First-principles data

Calculations on stannite Cu2CdGeSe4 (I-42m) with LDA (remark: doubtful: it includes the strain energy of another functional's geometry) yield an energy of formation of -0.19 eV/atom.